Simulation summary

1. CoRh2Au in I-4m2: DFT-LDA total magnetic moment per atom 0.70 μ_B/atom
2. K2FeGeTe4 in I-42m, no. 121, uniaxial strain ∥ [001]: -0.5%: HSE06 hybrid DFT (remark: doubtful: the cell isn't fully relaxed) total magnetic moment per atom 0.50 μ_B/atom
3. MnTa2O6 in C2/m: GGA-PBEsol total magnetic moment per atom 0.56 μ_B/atom
4. Ti2Al in Cmcm, no. 63, lattice parameters set to V2Al values: r2SCAN meta-GGA total magnetic moment per atom 0.49 μ_B/atom